Simulation summary

## α-cristobalite SiO2(101) with 4.9 single silanols per nm², band of the Si-O stretch of OH bonded to Al and Si (one mode per cell) at the reacting site before the step Al-O-H* + Hf(NMe2)4 → Al-O-Hf(NMe2)3* + HNMe2 (earlier: AlMe3 monomer binds at O-H and loses Me as CH4, then H2O replaces the grafted group's Me with OH, releasing CH4 (twice)), 1.6 nm² cell
DFT (PBEsol) results
remark: such values missed their lab check in r2SCAN+rVV10; less sure, as it couples to atoms that were held
harmonic wavenumber: 807 cm-1